Calculated properties

An O vacancy in orthorhombic CsOH (space group Pnma) was studied in DD-RSH-CAM (remark: further charges may be stable), where its transition level ε(2+/0) measured from the VBM equals 4.69 eV and its transition level ε(2+/0) measured down from the CBM equals 3.08 eV.